Formula & Symmetry & Functional & Result \\
\hline
diaspore (AlO(OH)) & Pnma & a symmetry test for piezoelectricity & highest piezoelectric coupling k² for thickness-longitudinal vibration 0.0 %; maximum longitudinal piezoelectric coefficient d_33 0.0 pC/N; absolute c-axis piezoelectric strain coefficient d_33 0.0 pC/N; maximum longitudinal piezoelectric stress coefficient 0.00 C/m²; largest thin-film transverse piezoelectric coefficient e31,f 0.00 C/m²; piezoelectric voltage coefficient g_33 along the direction of its maximum 0.0 mV m/N \\
BiTiF7 & #4 & DFT-r2SCAN & highest piezoelectric coupling k² for thickness-longitudinal vibration 5.0 %; maximum longitudinal piezoelectric coefficient d_33 10.1 pC/N; maximum longitudinal piezoelectric stress coefficient 0.92 C/m²; largest thin-film transverse piezoelectric coefficient e31,f 0.20 C/m²; piezoelectric voltage coefficient g_33 along the direction of its maximum 59.7 mV m/N; (e31,f²/ε)_max 0.3 GPa \\
Hf3GeO8 & #121 & DFT-r2SCAN & highest piezoelectric coupling k² for thickness-longitudinal vibration 8.9 %; maximum longitudinal piezoelectric coefficient d_33 65.3 pC/N; maximum longitudinal piezoelectric stress coefficient 2.36 C/m²; largest thin-film transverse piezoelectric coefficient e31,f 6.24 C/m²; piezoelectric voltage coefficient g_33 along the direction of its maximum 149.4 mV m/N; (e31,f²/ε)_max 105.5 GPa \\
BiGaO3 & Pmc21 & DFT-r2SCAN & highest piezoelectric coupling k² for thickness-longitudinal vibration 22.2 %; maximum longitudinal piezoelectric coefficient d_33 34.6 pC/N; maximum longitudinal piezoelectric stress coefficient 4.63 C/m²; largest thin-film transverse piezoelectric coefficient e31,f 3.64 C/m²; piezoelectric voltage coefficient g_33 along the direction of its maximum 108.1 mV m/N; piezoelectric d coefficient for hydrostatic loading 19.6 pC/N \\